First-principles data

- In₃AlGa₂P₆ (No. 8): LDA (remark: doubtful: it includes the strain energy of another functional's geometry) enthalpy of mixing ΔH_mix from the Cm end members InGaP₂ and InAlP₂ 0.142 meV atom⁻¹